First-principles data

## m-HfO$_{2}$, W$_{Hf}$, net spin 1 μB at charge +1 and 2 μB at charge 0
HSE06 results
(+/0) donor level above the valence band: 3.48 eV
(+/0) donor level below the conduction band: 2.24 eV

## baddeleyite (ZrO$_{2}$), Os$_{Zr}$, in its lowest form at each charge
DD-r2SCAN results
remark: not checked against measurements
(+/0) donor level above the valence band: 3.14 eV
∂(ε(+1/0) − E$_{VBM}$)/∂P: 8 meV/GPa
pressure coefficient of the energy separation from the (+1/0) level up to the CBM: -6 meV/GPa

## Si$_{2}$N$_{2}$O [Cmc2$_{1}$, no. 36], N$_{O}$, in its lowest form at each charge
r2SCAN results
remark: one charge would lose its carrier to a band; not checked against measurements
(+/0) donor level above the valence band: -0.16 eV
∂(ε(+1/0) − E$_{VBM}$)/∂P: 12 meV/GPa
pressure coefficient of the energy separation from the (+1/0) level up to the CBM: 55 meV/GPa

## an extra Al atom in densified amorphous SiO2, mean over cells' lowest sites
HSE06 on r2SCAN geometries results
remark: not checked against measurements; the glass is a bond-switching model
(3+/+) transition level above the valence band: 2.77 eV
(+/0) donor level above the valence band: 5.28 eV

## B substituting for Se in free-standing monolayer 1T-PtSe$_{2}$
r2SCAN+rVV10 results
remark: such values missed their lab check
(+/0) donor level above the valence band: 0.04 eV
(+/0) donor level below the conduction band: 1.54 eV
defect level ε(+1/0) with respect to the vacuum level: -5.91 eV
(0/-) acceptor level above the valence band: 0.82 eV
(0/-) acceptor level below the conduction band: 0.76 eV
defect level ε(0/-1) with respect to the vacuum level: -5.13 eV

## ZnInGaO4 [R3m], Mg on Ga's site
DD-RSH-CAM results
remark: a lower state may be missing; the carriers may be the host's own; a charge may not be stable; the host's gap may be too wide; this method missed its lab check
(+/0) donor level above the valence band: 1.31 eV
(+/0) donor level below the conduction band: 3.16 eV

## CuAu-ordered GaAlAs$_{2}$ [P$\bar{4}$m2, no. 115], Pb$_{Al}$, an ordered alloy
HSE06 results
remark: spin-orbit coupling matters here, and is left out; this method missed its lab check
(+/0) donor level above the valence band: 1.48 eV
(+/0) donor level below the conduction band: 0.36 eV

## interstitial oxygen in amorphous indium zinc oxide (In:Zn = 2:1), at a site where it rests at charge 0 as a peroxide ion, with O bonded to In at 2.11 Å, In at 2.23 Å, and O bonded to Zn at 1.97 Å, In at 2.20 Å
r2SCAN results
remark: a learned potential made the glass; not checked against measurements, and a related check on crystals missed; one site in one model
(0/2-) transition level above the valence band: 0.63 eV